ωB97X-D3(BJ) gives gaseous SiMe(OEt)3⁺ (doublet, cation of: triethoxy(methyl)silane) a lowest Hirshfeld spin population on one ethoxo ligand of 0.00 and a highest Hirshfeld spin population on one ethoxo ligand of 0.89.